Simulation summary

With vdW-DF-cx, we obtain for AlNbO4 in P21212 a theoretical band-gap energy of 2.1 eV. Calculations on Pb<sub>2</sub>InYO<sub>7</sub> in Imma, No. 74 (in the YInRu<sub>2</sub>O<sub>7</sub> lattice) with HSEsol yield a theoretical band-gap energy of 2.2 eV. Calculations on Ni<sub>3</sub>Fe<sub>5</sub> in Cmmm, No. 65 with PBEsol+DMFT yield a theoretical band-gap energy of 0.0 eV. Calculations on Ti3TeSe in Cmcm with r²SCAN+D3(BJ) yield a theoretical band-gap energy of 0.0 eV. Calculations on TiPb<sub>2</sub>O<sub>4</sub> in I4/mmm, No. 139 (in the Ca<sub>2</sub>TiO<sub>4</sub> lattice) with WC yield a theoretical band-gap energy of 0.9 eV. Calculations on ZnZr<sub>4</sub>Hf in P4/mmm, No. 123 with WC yield a theoretical band-gap energy of 0.0 eV. With HSE12, we obtain for V<sub>6</sub>C<sub>3</sub>N in R3, No. 146 a theoretical band-gap energy of 0.0 eV. Calculations on SrN<sub>6</sub> in P2<sub>1</sub>/m, No. 11 (in the BaN<sub>6</sub> lattice) with GGA-PBEsol yield a theoretical band-gap energy of 3.9 eV. With HSE12s, we obtain for CuZnMg<sub>5</sub>Ca in C2/m, No. 12 a theoretical band-gap energy of 0.0 eV. Calculations on ordered Ba<sub>0.5</sub>Sr<sub>0.5</sub>GaF<sub>5</sub> in Imm2, No. 44 with r²SCAN yield a theoretical band-gap energy of 5.9 eV. With PBEsol+D3, we obtain for NaSeO<sub>4</sub> in P-1, No. 2 a theoretical band-gap energy of 3.1 eV. Calculations on Cr3Al2B2 in Cmmm (+1% biaxial strain in the (001) plane) with PBEsol+DMFT (remark: not the ground state) yield a theoretical band-gap energy of 0.0 eV.